Calculated properties

RPBE predicts that the Ta_Al substitutional defect at the NiAl(110)/Ru(0001) coincidence-lattice interface (area per solute 0.93 nm², surface cell ratio 8:15, relative rotation 30°, residual Ru strain -0.2% / -2.2%) (remark: the same calculation in r2SCAN missed its lab check; an idealized interface, with no sites tried inside the Ru; the conductor would break within itself first) has a Rice-Wang strengthening energy per solute atom (positive = strengthening, negative = embrittling), solute remaining on the Ru surface of 1.98 eV.
RPBE predicts that Nb diffusion along the Σ13 (431)[-111] symmetric tilt grain boundary in bcc Mo (remark: the same calculation in r2SCAN missed its lab check) has an activation energy for diffusion along [-111] (including any defect formation energy) of 3.02 eV, an activation energy for diffusion along [2-57] (including any defect formation energy) of 3.26 eV, a minimum activation energy over directions, referenced to bulk diffusion of -0.96 eV and a difference between grain-boundary and bulk activation energies plus segregation energy (lowest-barrier direction) of -1.22 eV.
DD-RSH-CAM gives a Nb_Zn center in ordered Mg0.125Zn0.875Se in F-43m, cubic (ordered-alloy cell, site 4b, Se coordination number 4, mean interatomic distance to these Se atoms 2.47 Å) (remark: less sure for a partly filled d or f shell; a charge may not be stable) a (2+/3+) level relative to the valence band maximum of 0.19 eV and a (2+/3+) level's depth below the conduction band minimum of 3.01 eV.
rev-vdW-DF2 gives the CH2CH2CH2CHCHCH ring adsorbed on the silicon-terminated (10-11) face of hexagonal MoSi2 a Bader charge on the adsorbate (net) of -0.53 e, a ΔΦ upon adsorption (1 adsorbate per 1.07 nm²) of -0.64 eV and a highest harmonic vibrational frequency of the adsorbate of 3057 1/cm.
DD-r2SCAN gives Fe on Ga's site next to P on N's site in wurtzite GaN in P63mc (in its lowest form at each charge) (remark: not checked against measurements) a defect relaxation volume in charge state -1 at E_F = E_VBM of 15.9 Å³, a relaxation volume ΔV_rel of the -1 charge state, Fermi energy at the conduction band edge of 9.9 Å³, a ∂E^f/∂ε_biax, (001) plane, tensile ε > 0, q = -1, E_F = VBM of -310 meV/%, a lowest slope of formation energy vs. tensile strain among defect orientations, uniaxial stress along [100], charge -1, Fermi level at the valence band maximum of -112 meV/% and a max. dE_f/dε over orientations (uniaxial stress ∥ [100], tensile ε > 0, q = -1, E_F = E_VBM) of -100 meV/%.
HSE06 hybrid DFT predicts that a near-interface oxygen interstitial in SiO2/4H-SiC(11-20) (1.4 Å into the 4H-SiC from interface 1, bonded to 2 Si at charge +2, bonded to 3 Si at charge -2) (remark: one site in one model; includes a wider rearrangement of the stack; its rebonding leaves an atom further out short of a bond; the defect moves or rebonds away from this site; this method missed its lab check) has an ε(+1/0) − E_VBM, 4H-SiC of 0.94 eV, a depth of the +1/0 charge transition level below the conduction band edge of 4H-SiC of 2.19 eV, a +1/0 CTL referenced to the VBM of amorphous SiO2 of 3.34 eV and an E_C − E_t (+1/0, a-SiO2) of 4.13 eV.
ωB97M-V/SMD//B3LYP-D4 with 12 explicit outer waters gives the aqueous [Sc(C6H4O2)(OH)(H2O)3] complex (octahedral, singlet, ligand bound by 2 phenolic O; ligand, in any protonation state: catecholate) a summed IAO partial charge of the outer waters of 0.02 e.
r2SCAN meta-GGA predicts that the 12 non-hydroxyl O atoms (those within 4 Å of the defect) at interstitial H (charge +1; as a hydroxyl; nearest metals In at 2.5 Å, In at 2.5 Å, In at 2.8 Å, In at 3.0 Å and In at 3.1 Å) in amorphous oxide of In and Ga in the atomic ratio 2:1 (remark: not checked against measurements; a learned potential made the glass; without the cell's charged background, about 0.2 eV higher per unit of positive charge) has an average defect-induced change in the initial-state O 1s binding energy of the same atoms of 0.13 eV.
DFT-LDA predicts that calcium- and hafnium-codoped wurtzite Al0.67Sc0.33N, with 8.33% and 8.33% of cation sites occupied, respectively (σ = 0, Al24Sc16Hf4Ca4N48 SQS (one configuration), homogeneous P reversal, wurtzite → h-BN-like → inverted wurtzite) (remark: not checked against measurements) has an energy of the switched state referenced to the as-built state, dopants staying on the same sites of 7.5 meV per formula unit and a switched charge density along c divided by two (P_s) of 64.7 μC/cm².
r2SCAN meta-GGA gives an O atom (bonded to 4 Zn; 2.97 Å from the defect) (the higher in shift of 2 such) at an O vacancy holding one H (charge +1; as H on metal; the missing O was bonded to 4 Zn; nearest metals Zn at 1.9 Å, Zn at 2.0 Å, Zn at 2.0 Å, Zn at 2.6 Å and In at 3.0 Å) in amorphous oxide of In and Zn in the atomic ratio 1:5 (remark: not checked against measurements; a learned potential made the glass; without the cell's charged background, about 0.2 eV higher per unit of positive charge; with the core hole its sign may differ) an initial-state O 1s core-level binding energy shift relative to the O average in the defect-free film of 0.51 eV and an O 1s binding energy shift without final-state effects, relative to the same atom in the absence of the defect of 0.18 eV.
r2SCAN on HSE06 geometries predicts that La_Hf–F_O in polar orthorhombic hafnia in Pca21, orthorhombic (charge state -1, total spin 1/2, O site with CN = 3 (avg. O–Hf 2.10 Å), point group ≈ C1) (remark: this charge is never the stable one; the electron may be partly the host's own) has a sum of F atomic spin populations of 0.01 electrons, a sum of Hf atomic spin populations of 0.63 electrons, a sum of La atomic spin populations of 0.00 electrons and a sum of O atomic spin populations of 0.36 electrons.
LAK ΔSCF on r2SCAN geometries gives an O atom (neighbours Ga at 1.86 Å (which has 3 O), In at 2.13 Å (5 O), In at 2.21 Å (5 O); 1.88 Å from the defect) at an O vacancy with one H 3.6 Å away (charge -1; as H on metal; the missing O was bonded to 3 In and 1 Ga; the metals nearest to the vacant site are Ga at 1.3 Å, In at 1.7 Å, In at 2.6 Å, In at 2.6 Å and In at 3.7 Å) in amorphous oxide of In and Ga in the atomic ratio 3:1 (remark: not checked against measurements; a learned potential made the glass; metals trap two of the electrons, and in HSE06 such forms are almost never as stable as charge +1; without the cell's charged background, about 0.2 eV higher per unit of positive charge) an O 1s BE shift vs. mean O BE of the defect-free film of -0.66 eV.
r2SCAN meta-GGA predicts that Mg on Cu's site next to a vacancy of Cu in Cu2O in Pn-3m (in its lowest form at each charge) (remark: not checked against measurements) has a lowest eigenvalue of the elastic dipole tensor in charge state 0 (positive for lattice expansion) of -19.1 eV, an intermediate eigenvalue of the elastic dipole tensor in charge state 0 (positive for lattice expansion) of -14.7 eV and a largest principal value of the elastic dipole tensor in charge state 0 (positive for lattice expansion) of -13.6 eV.
HSE06 hybrid DFT predicts that a Ga_La center in rhombohedral LAO in R-3c, rhombohedral (remark: r2SCAN misplaces the host's 4f levels; the host's gap may be too narrow) has a (2−/0) level relative to the valence band maximum of 3.36 eV and a (2−/0) level's depth below the conduction band minimum of 2.12 eV.
r2SCAN on HSE06 geometries predicts that Ge_Al–Ge_Al in α-aluminum oxide (charge +1, spin 1/2, about C3 symmetry, nucleus: Ge with 3 O at 1.89 Å, part of the defect and with the most spin) (remark: this charge is never the stable one; the isotropic part lacks core polarization) has an isotropic hyperfine coupling A_iso of the ⁷³Ge nucleus of -1524 MHz and a ⁷³Ge anisotropic hf coupling A_aniso (A∥ = A_iso + 2A_aniso) of -4.06 MHz.
B3LYP-D4/C-PCM gives the third transition state in the aqueous cleavage of the Ti-O bond of Ti(OH)3-OTi(OH)3 (a cluster model of TiO2) by oxalic acid (3 further explicit waters, etchant at 1 mol/L, a path on which the metal first binds the new group; at this point: Ti-O breaks) a d(Ti–O) for the bond to the leaving group of 2.571 Å and an imaginary frequency (absolute value) of 187 1/cm.